{"formula": "amorphous Ga-Zn oxide (Ga:Zn = 5:1)", "case": "O vacancy holding two H (charge +1; as unbonded H and H on metal; the missing O was bonded to 3 Ga; nearest metals Ga at 1.7 Å, Ga at 2.1 Å, Ga at 2.5 Å, Ga at 3.0 Å and Ga at 3.4 Å)", "xc": "HSE", "remark": "not checked against measurements; a learned potential made the glass", "energy above the average of the two neighbouring charge states (positive values indicate a form that is never stable) [eV]": 2.26}